Pd-Ni-In compound Pd4NiIn5 [P4/mmm], (101) surface plane, 12.6 Å film by HSE -> density of electronic states g(E) within roughly 0.2 eV on either side of the Fermi level 0.314 states/eV per atom
Sc4Zr5 [I4/mmm], (110) surface, 6.7 Å film by GGA-PBEsol -> density of electronic states g(E) within roughly 0.2 eV on either side of the Fermi level 1.753 states/eV per atom
vanadium palladium sulfide VPdS2 [P-6m2], (11-20) surface plane, 9.2 Å film by HSE -> density of electronic states g(E) within roughly 0.2 eV on either side of the Fermi level 0.401 states/eV per atom
hafnium platinum silicide HfPtSi2 [Pmn21] by r²SCAN -> density of electronic states g(E) within roughly 0.2 eV on either side of the Fermi level 0.256 states/eV per atom
Mg-La-Ga-Al compound MgLaGa2Al [I-4m2], (100) surface plane, 6.5 Å film by r²SCAN+SOC -> density of electronic states g(E) within roughly 0.2 eV on either side of the Fermi level 0.700 states/eV per atom
La-Pt-Cu-Ga compound LaPt4CuGa2 [R-3m], (11-20) surface plane, 4.2 Å film by BEEF-vdW (remark: doubtful) -> density of electronic states g(E) within roughly 0.2 eV on either side of the Fermi level 0.502 states/eV per atom
Ba-Mg compound BaMg, (101)-oriented slab, about 12 Å thick, with La for the outermost Ba by r²SCAN -> density of electronic states g(E) within roughly 0.2 eV on either side of the Fermi level 1.104 states/eV per atom
Ta-Rh compound TaRh3, (0001)-oriented slab, about 11 Å thick, with Co for the outermost Rh by HSE -> density of electronic states g(E) within roughly 0.2 eV on either side of the Fermi level 0.373 states/eV per atom, spin polarization around the Fermi energy -57.59 %, maximum local spin moment 1.997 μ_B
Pt-Ni compound Pt2Ni3 [I4/mmm], (101) surface plane, 7.9 Å film by HSE -> density of electronic states g(E) within roughly 0.2 eV on either side of the Fermi level 0.368 states/eV per atom, spin polarization around the Fermi energy -26.74 %, maximum local spin moment 1.218 μ_B
Zr-In compound Zr5In3 [Fmmm], (110) surface plane, 12.7 Å film by GGA-PBEsol -> density of electronic states g(E) within roughly 0.2 eV on either side of the Fermi level 1.164 states/eV per atom
Fe-Ir-Zn compound Fe2Ir3Zn [P4/mmm], (110) surface plane, 7.6 Å film by r²SCAN -> density of electronic states g(E) within roughly 0.2 eV on either side of the Fermi level 1.060 states/eV per atom, spin polarization around the Fermi energy -1.87 %, maximum local spin moment 3.179 μ_B
NbMoS3Se [Pm] by rVV10 -> density of electronic states g(E) within roughly 0.2 eV on either side of the Fermi level 0.624 states/eV per atom, Voigt–Reuss–Hill shear modulus 31.58 GPa, E_VRH 79.05 GPa, Poisson's ratio νH in the Hill approximation 0.252